DFT results

According to r2SCAN+rVV10, Al(111) slab, initially bare, with Cl surface coverage of 4.8 atoms per square nanometre (0.83 nm² cell) (remark: a rebuilt layer, which a real surface needn't reach; from a provisional projection) has a back-bond strength as mean ICOHP before modification, Al–Al bonds that stay intact at surface Al bonding to 1 added Cl of -1.94 eV and a back-bond strength as mean ICOHP after modification, intact Al–Al bonds of surface Al bonded to 1 added Cl of -1.99 eV.